DFT results

r²SCAN gives thin melt-quenched Cu2O film on fcc Cu(100) (layer loading 38 atoms per square nanometre, mean of 2 model structures, 102 Å² cell in plane) (remark: a learned potential made the layer) an average adsorbate–substrate Cu–Cu bond length of 2.62 Å and a mean Cu-O bond length at the interface with the substrate, added-atom bonds only of 2.05 Å.